Simulation summary

compound	case	method	remark	result
gas-phase reaction Sc(NMe2)3 + NH3 → Sc(NH2)(NMe2)2 + HNMe2	-	transition-state theory on r2SCAN-D4//PBE0-D3(BJ)	not checked against measurements; the saddle lies below the separated products; the reactants first form a complex; the barrier from the reactants' complex may be much higher; at the collision or kT/h limit	log10 k<sub>eff</sub> (s⁻¹) per molecule at 100 Pa co-reactant pressure and 400 °C 6.9
initially bare Ge(100), with buckled dimers (p(2×2)), after adsorbing 9.4 Br per nm²	reaction Br(g) → Br(surface), 1.28 nm² cell	rev-vdW-DF2//r2SCAN+rVV10	r2SCAN+rVV10 missed its lab check on metals; a rebuilt layer, which a real surface needn't reach	mean energy of reaction for building up this coverage from zero -2.64 eV
an extra Rh atom in organosilicate glass (SiCOH) with one methyl group to each Si	charge 0, mean over cells' lowest sites	r2SCAN+rVV10 on r2SCAN geometries	not checked against measurements; the glass is a bond-switching model	solution energy referenced to bulk Rh 3.30 eV; solution energy with a gas-phase Rh atom as reference -2.49 eV
gaseous B(CF3)Cl2	name: dichloro(trifluoromethyl)borane	r2SCAN-D4//ωB97X-D3(BJ)	not checked against measurements	electron affinity (vertical) 0.63 eV; adiabatic electron affinity 1.24 eV; vertical photodetachment energy of the anion 2.13 eV
bare TiN(100)	surface Ti atom (bonded to 5 N and H; 0.1 Å below the adsorbate-free surface's top heavy atom) beside intact adsorbed Ta(NMe2)5, coverage 0.86 per nm²	PBEsol ΔSCF on r2SCAN+rVV10 geometries	its lab check passed, but had no case like this	E<sub>B</sub>(Ti 2p3/2) − E<sub>B</sub>(substrate Ti 2p3/2) -0.02 eV
gaseous InCl2(OtBu)⁻	doublet, anion of: (tert-butoxo)dichloroindium	ωB97X-D3(BJ)	-	In–Cl distance (center to ligand) 2.446 Å; interatomic distance d(In-O) 2.048 Å; angle Cl-In-Cl 106 °; θ<sub>min</sub>(Cl–In–O) 107 °; maximum Cl–In–O valence angle 110 °
the aqueous cleavage of the Al-O bond of Al(OH)2(H2O)-OSi(OH)3 (a cluster model of a silicate of Al) by water (helped by NH3)	3 further explicit waters, etchant at 1 mol/L, hydrolysis	PBE0-D3(BJ)/SMD//B3LYP-D4	this method missed its lab check; includes the metal's uptake of water; the metal may hold too few waters; forms with a further bridge, which can be much lower, were left out	Gibbs energy change ΔG for forming the prereaction complex from the separated reactants at 25 °C -49.7 kJ/mol; ΔG<sub>TS</sub> relative to the free reactants for Al–O bond scission at 25 °C 33.6 kJ/mol; relative Gibbs energy of the post-reaction complex (25 °C, separated reactants as zero) -36.4 kJ/mol
gas-phase reaction WCp2H2 + HF → WCp2HF + H2	-	ωB97M-V//PBE0-D3(BJ)	not checked against measurements; the barrier from the reactants' complex may be much higher	one-step barrier height in enthalpy at 298 K with respect to the free reactants 168.5 kJ/mol; Δ‡G (one step, 298 K, 1 bar, from separated reactants) 206 kJ/mol; Δ‡G (one step, 500 K, 1 bar, from separated reactants) 233 kJ/mol; Δ‡G (one step, 700 K, 1 bar, from separated reactants) 259 kJ/mol
an isolated pair of neutral Nb and Ru atoms	lowest electronic state found, head-on collision, by centre-of-mass energy	scalar-relativistic CCSD(T)	not checked against measurements	r<sub>min</sub> at 1000 eV 0.675 Å; r<sub>min</sub> at 3000 eV 0.4782 Å
GaN(0001), with three Cl for every four top Ga atoms	one impact of a neutral 25 eV Ne atom, incident along the normal, on a line that passes 1.42 Å from Cl 1.8 Å above the top and 0.16 Å from Ga 0.1 Å below the top, slab at 0 K, depths below the host's highest atom, negative above it	r2SCAN molecular dynamics	one trajectory, not a mean	kinetic energy (KE) of the bombarding particle after 28.7 fs 13.63 eV; kinetic energy (KE) of the bombarding particle after 33.6 fs 8.69 eV; kinetic energy (KE) of the bombarding particle after 44.5 fs 4.80 eV; kinetic energy (KE) of the bombarding particle after 68.6 fs 7.81 eV; kinetic energy (KE) of the bombarding particle after 91.6 fs 8.92 eV; kinetic energy (KE) of the bombarding particle after 105.5 fs 9.20 eV
amorphous InGaZnO<sub>4</sub>	O atom (bonded to 1 In, 1 Ga and 1 Zn; 3.51 Å from the defect) at an O vacancy holding one H (charge -1; as H on metal; the missing O was bonded to 3 In; nearest metals In at 1.9 Å, In at 2.0 Å, In at 2.2 Å, Zn at 3.0 Å and In at 3.1 Å)	HSE06 on r2SCAN geometries	such values missed their lab check; a learned potential made the glass; it may ionize in a larger cell; metals trap two of the electrons, and in HSE06 such forms are almost never as stable as charge +1	NQCC C_Q for ¹⁷O 4.73 MHz
M-phase (P21/c) HfO<sub>2</sub> (001) film with 8 layers of metal ions and vacuum on both sides	bare	PBEsol on r2SCAN+rVV10 geometries	not checked against measurements	surface formation energy (mean of both faces) 1.70 J/m2; relative energy with the bulk monoclinic (P21/c) phase set to zero 350.0 meV per cation; vacuum-level difference ΔE<sub>vac</sub> between the two sides (absolute value) 0.01 eV